Calculations on W2B3 in Imm2 with DFT (PBEsol) yield a N(E) within ~0.2 eV of EF of 0.260 states/eV per atom. With TASK, we obtain for MnSeTe in P3m1 a N(E) within ~0.2 eV of EF of 0.356 states/eV per atom, an average vF of 5.419 10⁵ m/s, a spin polarization P close to the Fermi level of 59.63 % and a highest spin magnetic moment among all atomic sites of 3.882 Bohr magnetons. With r2SCAN+D3(BJ), we obtain for AuAg2S2 in I4/mmm a N(E) within ~0.2 eV of EF of 0.200 states/eV per atom. With HSE06 hybrid DFT, we obtain for Hf3Cu in P4/mmm a N(E) within ~0.2 eV of EF of 0.573 states/eV per atom, an average vF of 3.016 10⁵ m/s, a Hill shear modulus of 58.09 GPa, an E_Hill of 148.8 GPa, a Poisson's ratio νH in the Hill approximation of 0.280 and a polycrystalline P-wave velocity of 3.905 km/s. Calculations on RhPd3 in Pmmm with MS-PBEl (remark: doubtful) yield a N(E) within ~0.2 eV of EF of 1.768 states/eV per atom and a highest spin magnetic moment among all atomic sites of 0.001 Bohr magnetons. With DFT (PBEsol), we obtain for LiMnSb in P4/nmm (remark: not the ground state) a N(E) within ~0.2 eV of EF of 0.694 states/eV per atom, a spin polarization P close to the Fermi level of -24.82 %, a highest spin magnetic moment among all atomic sites of 3.570 Bohr magnetons, an E_MAE (easy axis > 0) of 0.041 meV per atom, a magnetocrystalline anisotropy constant K (K > 0 for an easy axis) of 0.316 MJ/m³ and an orbital contribution to the magnetic moment of the most magnetic element of 0.048 Bohr magnetons. Calculations on Zr4As3O in Cmmm with DFT-LDA yield a N(E) within ~0.2 eV of EF of 0.472 states/eV per atom. Calculations on CuBiS2 in I-42d (same cell size and shape as CuInS2) with DFT (PBEsol) yield a N(E) within ~0.2 eV of EF of 0.145 states/eV per atom. Calculations on Hf4Mn in Ibam with AM05 (remark: doubtful: the smearing may have much effect on the result) yield a N(E) within ~0.2 eV of EF of 1.239 states/eV per atom, a spin polarization P close to the Fermi level of -2.58 % and a highest spin magnetic moment among all atomic sites of 0.268 Bohr magnetons. Calculations on AgSnBi2Te4 in P2/m with HSE06 hybrid DFT yield a N(E) within ~0.2 eV of EF of 0.494 states/eV per atom. With DFT (PBEsol), we obtain for CoN in F-43m (-1% biaxial strain in the (110) plane) a N(E) within ~0.2 eV of EF of 0.713 states/eV per atom, an average vF of 4.985 10⁵ m/s, an E(ε) − E(0) of 1.765 meV per atom and a half-trace of the in-plane stress tensor (compression negative) of -2.641 GPa. With optB88-vdW+SOC, we obtain for Ti2Co3Al in P4/mmm (ε_biax = -1.5% in the (001) plane) a N(E) within ~0.2 eV of EF of 0.836 states/eV per atom, a highest spin magnetic moment among all atomic sites of 0.807 Bohr magnetons and a maximum absolute site-resolved orbital moment m_orb of 0.025 Bohr magnetons. With vdW-DF2, we obtain for RuSb in Pnma (+1.6% biaxial strain in the (010) plane) a N(E) within ~0.2 eV of EF of 0.983 states/eV per atom, an E(ε) − E(0) of 4.416 meV per atom and a half-trace of the in-plane stress tensor (compression negative) of 2.238 GPa. Calculations on LiRu3C in Pm-3m (same cell size and shape as LiFe3C) with DFT-LDA yield a N(E) within ~0.2 eV of EF of 0.962 states/eV per atom. With r2SCAN meta-GGA, we obtain for Rb2KHg3Bi2 in R-3m a N(E) within ~0.2 eV of EF of 0.698 states/eV per atom. Calculations on Sc5PdSn4 in P4/mmm with r2SCAN meta-GGA yield a N(E) within ~0.2 eV of EF of 0.870 states/eV per atom. With HSE06 hybrid DFT, we obtain for Sc4CoCu3 in P4/mmm (ε_biax = -2.4% in the (001) plane) a N(E) within ~0.2 eV of EF of 0.509 states/eV per atom and a spin polarization P close to the Fermi level of -1.70 %. With AM05, we obtain for Ti2CuAl in P21/m (+2.4% uniaxial strain along [100]) a N(E) within ~0.2 eV of EF of 0.780 states/eV per atom. Calculations on Nb2TiN3 in Immm (ε_biax = +1.5% in the (100) plane) with r2SCAN meta-GGA yield a N(E) within ~0.2 eV of EF of 0.420 states/eV per atom, an E(ε) − E(0) of 7.981 meV per atom and a half-trace of the in-plane stress tensor (compression negative) of 8.022 GPa. Calculations on Sr2CuPd3P4 in P-4m2 (on the lattice of Sr2CuNi3P4) with DFT (PBEsol) yield a N(E) within ~0.2 eV of EF of 0.313 states/eV per atom. With r2SCAN meta-GGA, we obtain for Ni3Sn in P63/mmc (at 2 GPa) a N(E) within ~0.2 eV of EF of 0.560 states/eV per atom. Calculations on TiPdAu in I4mm ([110] axis strained uniaxially by -2%) with DFT (PBEsol) yield a N(E) within ~0.2 eV of EF of 0.508 states/eV per atom, an average vF of 3.699 10⁵ m/s, an E(ε) − E(0) of 5.641 meV per atom and a uniaxial stress σ (positive in tension) of -5.384 GPa. With r2SCAN meta-GGA, we obtain for UPS in I4/mmm a N(E) within ~0.2 eV of EF of 0.929 states/eV per atom, a spin polarization P close to the Fermi level of 71.61 % and a highest spin magnetic moment among all atomic sites of 2.081 Bohr magnetons. When UPS (ZrSiS type, P4/nmm) is measured, the ordered moment is 1.6 μB (for U). Calculations on MoAu7 in P-6m2 with v2-sregTM yield a N(E) within ~0.2 eV of EF of 0.612 states/eV per atom.